Calculated properties

N₂ on the (101) surface of α-cristobalite SiO₂ carrying 4.9 Si–CH₃ groups per nm², not dissociated, surface concentration 0.61E14 cm-2
functional: r²SCAN+rVV10
smallest interatomic distance between non-bonded adsorbate N and surface H atoms: 2.88 Å
largest Δd(N-N) on adsorption: 0.000 Å